When an O atom (bonded to 1 In, 2 Ga and 1 Zn at 1.88 to 2.27 Å) in amorphous mixed oxide of indium, gallium and zinc in the atomic proportions 4:1:1 (pristine structure from quench run 7) is calculated with r²SCAN with semicore states (remark: such values missed their lab check; a learned potential made the glass), the NQCC C_Q for ¹⁷O is -3.12 MHz.
When an O atom (bonded to 1 In and 2 Ga; 3.48 Å from the defect) at an O vacancy (charge +2; the missing O was bonded to 2 In and 1 Ga; nearest metals In at 1.6 Å, Ga at 2.6 Å, In at 2.6 Å, Ga at 3.1 Å and Ga at 3.6 Å) in amorphous indium gallium oxide with an atomic In:Ga ratio of 1:2 is calculated with LAK on r²SCAN geometries (remark: such values missed their lab check; a learned potential made the glass; includes a lasting rearrangement of the glass), the NQCC C_Q for ¹⁷O is 4.92 MHz.
When an O atom (bonded to 2 In and 2 Zn; 3.47 Å from the defect) at an O vacancy (charge +2; the missing O was bonded to 2 In and 2 Zn; nearest metals Zn at 2.2 Å, In at 2.5 Å, In at 2.6 Å, Zn at 2.7 Å and Zn at 3.1 Å) in amorphous In-Zn oxide (In:Zn = 1:2) is calculated with r²SCAN (remark: such values missed their lab check; a learned potential made the glass), the NQCC C_Q for ¹⁷O is -3.85 MHz and the ηQ is 0.33.
When an O atom (bonded to 2 In and 2 Zn; 2.92 Å from the defect) at an O vacancy holding two H (charge +2; as one H on metal and a hydroxyl; the missing O was bonded to 4 Zn; nearest metals Zn at 1.7 Å, Zn at 2.0 Å, Zn at 2.2 Å, Zn at 2.6 Å and In at 3.1 Å) in amorphous In-Zn oxide (In:Zn = 1:5) is calculated with HSE06 on r²SCAN geometries (remark: such values missed their lab check; a learned potential made the glass; includes a lasting rearrangement of the glass), the NQCC C_Q for ¹⁷O is 2.24 MHz.